Calculated properties

We ran TASK on near-interface N_O in an a-HfO2/a-InGaZn4O7 stack (a-HfO2 side, 0.7 Å from interface 2, site with 3 Hf nearest neighbors) (remark: one site in one model; a metastable level in HSE06; includes a wider rearrangement of the stack; not converged with the cell's size; its depth differs with its charge; the same calculation in HSE06 missed its lab check) and found that its defect level (+3/+2) above EV of a-InGaZn4O7 is 1.79 eV.